DFT results

Formula & Symmetry & Method & Debye temperature Θ$_D$ from the average sound velocity [K] \\
\hline
HfTa2WC4 & Cm & PET-OMat-S (machine-learned potential) & 523.2 \\